Boltzmann equation in PET-MAD, on a structure that the potential relaxed and DFT didn't gives Ag2ZnGa2Te5 (space group C2) (temperature: 300) an average phonon thermal conductivity at 300 K from Boltzmann transport with an ML potential of 2.37 W/m·K, a phonon thermal conductivity in the direction of highest conductivity at 300 K from Boltzmann transport calculations with an ML potential of 2.65 W/m·K, a MLIP-BTE phonon thermal conductivity at 300 K, minimised over all directions of 2.13 W/m·K, an anisotropy factor κ_lat(max)/κ_lat(min) at T = 300 K from the BTE with MLIP force constants of 1.24, an average isotopically pure lattice thermal conductivity at 300 K (BTE, machine-learning potential) of 2.39 W/m·K and an avg. phonon linewidth/frequency (300 K, BTE, ML potential) of 2.35 %.

Boltzmann equation in PET-OMat, on a structure that the potential relaxed and DFT didn't gives Ni2AsO4F (space group P21/c) (temperature: 300) an average phonon thermal conductivity at 300 K from Boltzmann transport with an ML potential of 3.12 W/m·K, a phonon thermal conductivity in the direction of highest conductivity at 300 K from Boltzmann transport calculations with an ML potential of 3.41 W/m·K, a MLIP-BTE phonon thermal conductivity at 300 K, minimised over all directions of 2.75 W/m·K, an anisotropy factor κ_lat(max)/κ_lat(min) at T = 300 K from the BTE with MLIP force constants of 1.24, an average isotopically pure lattice thermal conductivity at 300 K (BTE, machine-learning potential) of 3.13 W/m·K and an avg. phonon linewidth/frequency (300 K, BTE, ML potential) of 2.45 %.

Boltzmann equation in PET-MAD, on a structure that the potential relaxed and DFT didn't predicts that K3Sc2As3O12 (space group Ia-3d) (temperature: 300) has an average phonon thermal conductivity at 300 K from Boltzmann transport with an ML potential of 4.60 W/m·K, a phonon thermal conductivity in the direction of highest conductivity at 300 K from Boltzmann transport calculations with an ML potential of 4.60 W/m·K, a MLIP-BTE phonon thermal conductivity at 300 K, minimised over all directions of 4.60 W/m·K, an anisotropy factor κ_lat(max)/κ_lat(min) at T = 300 K from the BTE with MLIP force constants of 1.00, an average isotopically pure lattice thermal conductivity at 300 K (BTE, machine-learning potential) of 4.61 W/m·K and an avg. phonon linewidth/frequency (300 K, BTE, ML potential) of 1.43 %.

Boltzmann equation in PET-MAD, on a structure that the potential relaxed and DFT didn't gives InAlSb2 (space group R3m) (temperature: 300) an average phonon thermal conductivity at 300 K from Boltzmann transport with an ML potential of 14.68 W/m·K, a phonon thermal conductivity in the direction of highest conductivity at 300 K from Boltzmann transport calculations with an ML potential of 15.73 W/m·K, a MLIP-BTE phonon thermal conductivity at 300 K, minimised over all directions of 12.59 W/m·K, an anisotropy factor κ_lat(max)/κ_lat(min) at T = 300 K from the BTE with MLIP force constants of 1.25, an average isotopically pure lattice thermal conductivity at 300 K (BTE, machine-learning potential) of 14.80 W/m·K and an avg. phonon linewidth/frequency (300 K, BTE, ML potential) of 0.60 %.

Boltzmann equation in PET-MAD, on a structure that the potential relaxed and DFT didn't predicts that ZnBeTe2 (space group P-4m2) (temperature: 300) has an average phonon thermal conductivity at 300 K from Boltzmann transport with an ML potential of 20.39 W/m·K, a phonon thermal conductivity in the direction of highest conductivity at 300 K from Boltzmann transport calculations with an ML potential of 22.35 W/m·K, a MLIP-BTE phonon thermal conductivity at 300 K, minimised over all directions of 16.46 W/m·K, an anisotropy factor κ_lat(max)/κ_lat(min) at T = 300 K from the BTE with MLIP force constants of 1.36, an average isotopically pure lattice thermal conductivity at 300 K (BTE, machine-learning potential) of 21.92 W/m·K and an avg. phonon linewidth/frequency (300 K, BTE, ML potential) of 0.70 %.

Boltzmann equation in PET-OMat, on a structure that the potential relaxed and DFT didn't gives Mg4VO5 (space group I4/mmm) (temperature: 300) an average phonon thermal conductivity at 300 K from Boltzmann transport with an ML potential of 21.82 W/m·K, a phonon thermal conductivity in the direction of highest conductivity at 300 K from Boltzmann transport calculations with an ML potential of 24.41 W/m·K, a MLIP-BTE phonon thermal conductivity at 300 K, minimised over all directions of 16.63 W/m·K, an anisotropy factor κ_lat(max)/κ_lat(min) at T = 300 K from the BTE with MLIP force constants of 1.47, an average isotopically pure lattice thermal conductivity at 300 K (BTE, machine-learning potential) of 22.81 W/m·K and an avg. phonon linewidth/frequency (300 K, BTE, ML potential) of 1.12 %.

Boltzmann equation in PET-OMat, on a structure that the potential relaxed and DFT didn't predicts that MoBO3 (space group R-3c) (temperature: 300, grain: 20) (remark: without scattering by spins) has an average phonon thermal conductivity at 300 K from Boltzmann transport with an ML potential of 39.95 W/m·K, a phonon thermal conductivity in the direction of highest conductivity at 300 K from Boltzmann transport calculations with an ML potential of 40.97 W/m·K, a MLIP-BTE phonon thermal conductivity at 300 K, minimised over all directions of 37.91 W/m·K, an anisotropy factor κ_lat(max)/κ_lat(min) at T = 300 K from the BTE with MLIP force constants of 1.08, an average isotopically pure lattice thermal conductivity at 300 K (BTE, machine-learning potential) of 43.49 W/m·K and a MLIP lattice thermal conductivity in the a direction at 300 K from the phonon BTE of 40.97 W/m·K.

Boltzmann equation in PET-MAD, on a structure that the potential relaxed and DFT didn't predicts that Ga2OF4 (space group P21/c) (temperature: 300) has an average phonon thermal conductivity at 300 K from Boltzmann transport with an ML potential of 4.59 W/m·K, a phonon thermal conductivity in the direction of highest conductivity at 300 K from Boltzmann transport calculations with an ML potential of 5.47 W/m·K, a MLIP-BTE phonon thermal conductivity at 300 K, minimised over all directions of 3.34 W/m·K, an anisotropy factor κ_lat(max)/κ_lat(min) at T = 300 K from the BTE with MLIP force constants of 1.64, an average isotopically pure lattice thermal conductivity at 300 K (BTE, machine-learning potential) of 4.60 W/m·K and an avg. phonon linewidth/frequency (300 K, BTE, ML potential) of 2.30 %.

Boltzmann equation in PET-MAD, on a structure that the potential relaxed and DFT didn't gives Al2GeO5 (space group Pnma) (temperature: 300) an average phonon thermal conductivity at 300 K from Boltzmann transport with an ML potential of 10.42 W/m·K, an average isotopically pure lattice thermal conductivity at 300 K (BTE, machine-learning potential) of 10.51 W/m·K, an avg. phonon linewidth/frequency (300 K, BTE, ML potential) of 1.55 %, a proportion of lattice thermal conductivity due to interband phonon tunnelling at 300 K (Boltzmann transport, machine-learned interatomic potential) of 5.77 %, a relative contribution of four-phonon processes to the scattering of heat-carrying modes at 300 K, from the Boltzmann transport equation with a machine-learned potential of 13.8 % and a Λ at κ_cum/κL = 0.5 (MLP-based phonon BTE, 300 K) of 48.9 nm.

Boltzmann equation in PET-MAD, on a structure that the potential relaxed and DFT didn't gives LiAl2AsS2 (space group I-4m2) (temperature: 300) an average phonon thermal conductivity at 300 K from Boltzmann transport with an ML potential of 36.42 W/m·K, a phonon thermal conductivity in the direction of highest conductivity at 300 K from Boltzmann transport calculations with an ML potential of 47.61 W/m·K, a MLIP-BTE phonon thermal conductivity at 300 K, minimised over all directions of 14.06 W/m·K, an anisotropy factor κ_lat(max)/κ_lat(min) at T = 300 K from the BTE with MLIP force constants of 3.39, an average isotopically pure lattice thermal conductivity at 300 K (BTE, machine-learning potential) of 36.91 W/m·K and an avg. phonon linewidth/frequency (300 K, BTE, ML potential) of 0.57 %.

Boltzmann equation in PET-MAD, on a structure that the potential relaxed and DFT didn't predicts that MgZnSe2 (space group P-4m2) (temperature: 300) has an average phonon thermal conductivity at 300 K from Boltzmann transport with an ML potential of 17.28 W/m·K, a phonon thermal conductivity in the direction of highest conductivity at 300 K from Boltzmann transport calculations with an ML potential of 17.99 W/m·K, a MLIP-BTE phonon thermal conductivity at 300 K, minimised over all directions of 15.87 W/m·K, an anisotropy factor κ_lat(max)/κ_lat(min) at T = 300 K from the BTE with MLIP force constants of 1.13, an average isotopically pure lattice thermal conductivity at 300 K (BTE, machine-learning potential) of 18.58 W/m·K and an avg. phonon linewidth/frequency (300 K, BTE, ML potential) of 0.67 %.

Boltzmann equation in PET-MAD, on a structure that the potential relaxed and DFT didn't gives sodium cuprate(III) (NaCuO2) (space group C2/m) (temperature: 300) an average phonon thermal conductivity at 300 K from Boltzmann transport with an ML potential of 17.20 W/m·K, a phonon thermal conductivity in the direction of highest conductivity at 300 K from Boltzmann transport calculations with an ML potential of 36.23 W/m·K, a MLIP-BTE phonon thermal conductivity at 300 K, minimised over all directions of 5.42 W/m·K, an anisotropy factor κ_lat(max)/κ_lat(min) at T = 300 K from the BTE with MLIP force constants of 6.69, an average isotopically pure lattice thermal conductivity at 300 K (BTE, machine-learning potential) of 17.33 W/m·K and an avg. phonon linewidth/frequency (300 K, BTE, ML potential) of 2.05 %.

Boltzmann equation in PET-MAD, on a structure that the potential relaxed and DFT didn't gives Be5Se4S (space group R3m) (temperature: 300) an average phonon thermal conductivity at 300 K from Boltzmann transport with an ML potential of 66.13 W/m·K, a phonon thermal conductivity in the direction of highest conductivity at 300 K from Boltzmann transport calculations with an ML potential of 77.59 W/m·K, a MLIP-BTE phonon thermal conductivity at 300 K, minimised over all directions of 43.21 W/m·K, an anisotropy factor κ_lat(max)/κ_lat(min) at T = 300 K from the BTE with MLIP force constants of 1.80, an average isotopically pure lattice thermal conductivity at 300 K (BTE, machine-learning potential) of 107.30 W/m·K and an avg. phonon linewidth/frequency (300 K, BTE, ML potential) of 0.23 %.

Boltzmann equation in PET-OMat, on a structure that the potential relaxed and DFT didn't gives copper bismuth oxide (Bi2CuO4) (space group P4/ncc) (temperature: 300) an average phonon thermal conductivity at 300 K from Boltzmann transport with an ML potential of 3.35 W/m·K, a phonon thermal conductivity in the direction of highest conductivity at 300 K from Boltzmann transport calculations with an ML potential of 3.72 W/m·K, a MLIP-BTE phonon thermal conductivity at 300 K, minimised over all directions of 3.17 W/m·K, an anisotropy factor κ_lat(max)/κ_lat(min) at T = 300 K from the BTE with MLIP force constants of 1.17, an average isotopically pure lattice thermal conductivity at 300 K (BTE, machine-learning potential) of 3.36 W/m·K and an avg. phonon linewidth/frequency (300 K, BTE, ML potential) of 3.30 %.

Boltzmann equation in PET-MAD, on a structure that the potential relaxed and DFT didn't predicts that KZnGa3P4 (space group R3m) (temperature: 300) has an average phonon thermal conductivity at 300 K from Boltzmann transport with an ML potential of 8.02 W/m·K, a phonon thermal conductivity in the direction of highest conductivity at 300 K from Boltzmann transport calculations with an ML potential of 11.18 W/m·K, a MLIP-BTE phonon thermal conductivity at 300 K, minimised over all directions of 1.71 W/m·K, an anisotropy factor κ_lat(max)/κ_lat(min) at T = 300 K from the BTE with MLIP force constants of 6.56, an average isotopically pure lattice thermal conductivity at 300 K (BTE, machine-learning potential) of 8.30 W/m·K and an avg. phonon linewidth/frequency (300 K, BTE, ML potential) of 1.10 %.

Boltzmann equation in PET-MAD, on a structure that the potential relaxed and DFT didn't predicts that ZnInAl2As3Se (space group Pm) (temperature: 300) has an average phonon thermal conductivity at 300 K from Boltzmann transport with an ML potential of 10.67 W/m·K, a phonon thermal conductivity in the direction of highest conductivity at 300 K from Boltzmann transport calculations with an ML potential of 11.14 W/m·K, a MLIP-BTE phonon thermal conductivity at 300 K, minimised over all directions of 10.01 W/m·K, an anisotropy factor κ_lat(max)/κ_lat(min) at T = 300 K from the BTE with MLIP force constants of 1.11, an average isotopically pure lattice thermal conductivity at 300 K (BTE, machine-learning potential) of 10.78 W/m·K and an avg. phonon linewidth/frequency (300 K, BTE, ML potential) of 0.91 %.

Boltzmann equation in PET-MAD, on a structure that the potential relaxed and DFT didn't predicts that GeSi (space group P-3m1) (temperature: 300) has an average phonon thermal conductivity at 300 K from Boltzmann transport with an ML potential of 33.14 W/m·K, an average isotopically pure lattice thermal conductivity at 300 K (BTE, machine-learning potential) of 37.08 W/m·K, an avg. phonon linewidth/frequency (300 K, BTE, ML potential) of 0.37 %, a proportion of lattice thermal conductivity due to interband phonon tunnelling at 300 K (Boltzmann transport, machine-learned interatomic potential) of 2.88 %, a relative contribution of four-phonon processes to the scattering of heat-carrying modes at 300 K, from the Boltzmann transport equation with a machine-learned potential of 6.9 % and a Λ at κ_cum/κL = 0.5 (MLP-based phonon BTE, 300 K) of 107.5 nm.

Boltzmann equation in PET-MAD, on a structure that the potential relaxed and DFT didn't predicts that CdAlAsTe (space group R3m) (temperature: 300) has an average phonon thermal conductivity at 300 K from Boltzmann transport with an ML potential of 10.42 W/m·K, a phonon thermal conductivity in the direction of highest conductivity at 300 K from Boltzmann transport calculations with an ML potential of 11.30 W/m·K, a MLIP-BTE phonon thermal conductivity at 300 K, minimised over all directions of 8.68 W/m·K, an anisotropy factor κ_lat(max)/κ_lat(min) at T = 300 K from the BTE with MLIP force constants of 1.30, an average isotopically pure lattice thermal conductivity at 300 K (BTE, machine-learning potential) of 10.63 W/m·K and an avg. phonon linewidth/frequency (300 K, BTE, ML potential) of 0.93 %.

Boltzmann equation in PET-MAD, on a structure that the potential relaxed and DFT didn't gives Li2HgSnSe4 (space group I-4) (temperature: 300) an average phonon thermal conductivity at 300 K from Boltzmann transport with an ML potential of 1.70 W/m·K, a phonon thermal conductivity in the direction of highest conductivity at 300 K from Boltzmann transport calculations with an ML potential of 1.76 W/m·K, a MLIP-BTE phonon thermal conductivity at 300 K, minimised over all directions of 1.57 W/m·K, an anisotropy factor κ_lat(max)/κ_lat(min) at T = 300 K from the BTE with MLIP force constants of 1.12, an average isotopically pure lattice thermal conductivity at 300 K (BTE, machine-learning potential) of 1.72 W/m·K and an avg. phonon linewidth/frequency (300 K, BTE, ML potential) of 2.32 %.

Boltzmann equation in PET-MAD, on a structure that the potential relaxed and DFT didn't gives Rb2Si4O9 (space group P-1) (temperature: 300) an average phonon thermal conductivity at 300 K from Boltzmann transport with an ML potential of 1.14 W/m·K, a phonon thermal conductivity in the direction of highest conductivity at 300 K from Boltzmann transport calculations with an ML potential of 1.50 W/m·K, a MLIP-BTE phonon thermal conductivity at 300 K, minimised over all directions of 0.46 W/m·K, an anisotropy factor κ_lat(max)/κ_lat(min) at T = 300 K from the BTE with MLIP force constants of 3.23, an average isotopically pure lattice thermal conductivity at 300 K (BTE, machine-learning potential) of 1.14 W/m·K and an avg. phonon linewidth/frequency (300 K, BTE, ML potential) of 3.82 %.

Boltzmann equation in PET-MAD, on a structure that the potential relaxed and DFT didn't gives Ca2Sn3O8 (space group R-3m) (temperature: 300) an average phonon thermal conductivity at 300 K from Boltzmann transport with an ML potential of 15.09 W/m·K, a phonon thermal conductivity in the direction of highest conductivity at 300 K from Boltzmann transport calculations with an ML potential of 17.63 W/m·K, a MLIP-BTE phonon thermal conductivity at 300 K, minimised over all directions of 9.99 W/m·K, an anisotropy factor κ_lat(max)/κ_lat(min) at T = 300 K from the BTE with MLIP force constants of 1.76, an average isotopically pure lattice thermal conductivity at 300 K (BTE, machine-learning potential) of 15.56 W/m·K and an avg. phonon linewidth/frequency (300 K, BTE, ML potential) of 1.02 %.

Boltzmann equation in PET-MAD, on a structure that the potential relaxed and DFT didn't gives Mg3Co4Pt3Au13Rh3O26 (space group R3) (temperature: 300, grain: 50) an average phonon thermal conductivity at 300 K from Boltzmann transport with an ML potential of 14.36 W/m·K, a phonon thermal conductivity in the direction of highest conductivity at 300 K from Boltzmann transport calculations with an ML potential of 19.39 W/m·K, a MLIP-BTE phonon thermal conductivity at 300 K, minimised over all directions of 11.85 W/m·K, an anisotropy factor κ_lat(max)/κ_lat(min) at T = 300 K from the BTE with MLIP force constants of 1.64, an average isotopically pure lattice thermal conductivity at 300 K (BTE, machine-learning potential) of 14.41 W/m·K and an avg. phonon linewidth/frequency (300 K, BTE, ML potential) of 0.59 %.

Boltzmann equation in PET-MAD, on a structure that the potential relaxed and DFT didn't gives Heusler Fe2VAl (temperature: 300) an average phonon thermal conductivity at 300 K from Boltzmann transport with an ML potential of 77.75 W/m·K, a phonon thermal conductivity in the direction of highest conductivity at 300 K from Boltzmann transport calculations with an ML potential of 77.75 W/m·K, a MLIP-BTE phonon thermal conductivity at 300 K, minimised over all directions of 77.75 W/m·K, an anisotropy factor κ_lat(max)/κ_lat(min) at T = 300 K from the BTE with MLIP force constants of 1.00, an average isotopically pure lattice thermal conductivity at 300 K (BTE, machine-learning potential) of 83.06 W/m·K and an avg. phonon linewidth/frequency (300 K, BTE, ML potential) of 0.20 %. As measured, Fe2VAl (Fm-3m) has a thermal conductivity of 27 W/(m K) (298 K).

Boltzmann equation in PET-MAD, on a structure that the potential relaxed and DFT didn't gives cesium monoantimonide (CsSb) (space group P212121) (temperature: 300) an average phonon thermal conductivity at 300 K from Boltzmann transport with an ML potential of 0.26 W/m·K, a phonon thermal conductivity in the direction of highest conductivity at 300 K from Boltzmann transport calculations with an ML potential of 0.37 W/m·K, a MLIP-BTE phonon thermal conductivity at 300 K, minimised over all directions of 0.17 W/m·K, an anisotropy factor κ_lat(max)/κ_lat(min) at T = 300 K from the BTE with MLIP force constants of 2.18, an average isotopically pure lattice thermal conductivity at 300 K (BTE, machine-learning potential) of 0.26 W/m·K and an avg. phonon linewidth/frequency (300 K, BTE, ML potential) of 4.80 %.